{"compound": "amorphous SiO2 with 4.1 OH per 100 Å² of surface", "system": "bis(tert-butylimido)bis(dimethylamido)molybdenum adsorbed, 1.45 nm² supercell", "method": "transition-state theory on r²SCAN+rVV10", "remark": "not checked against measurements; one patch of a glass that a learned potential made; the slab has a lower form", "Arrhenius parameter Ea of molecular desorption at 250 °C [eV]": 1.27, "log10 of the pre-exponential factor for molecular desorption in s⁻¹ at 250 °C": 21.2, "log10 of the molecular desorption rate constant in s⁻¹ at 150 °C": 6.0, "log10 of the molecular desorption rate constant in s⁻¹ at 250 °C": 8.9, "log10 of the molecular desorption rate constant in s⁻¹ at 350 °C": 10.9, "log10 of the molecular desorption rate constant in s⁻¹ at 450 °C": 12.3}